DFT results

compound  space group  functional  largest paramagnetic-state d-shell local moment at long times [μB]  maximum equal-time d-shell moment [μB]  m*/m<sub>band</sub>
LaCoGeN  P4/nmm  PBEsol+DMFT  0.168  1.399  1.286